Simulation summary

With LDA, we obtain for 2H-SnS<sub>2</sub> (P-3m1, #164) (+1.2% shear deformation between [1-100] and [11-20]) a hole mass (harmonic mean over directions) of 1.105 m_e.